compound; case; theory; remark; low-frequency dielectric constant for E ⊥ c, clamped cell; ε_33^S (static)
(Mg, Sn)-codoped w-GaN with Mg on 16.7% and Sn on 16.7% of cation sites; stress-free, one quasi-random Ga32Mg8Sn8N48 cell; DFT (LDA); not checked against measurements; 10.59; 11.81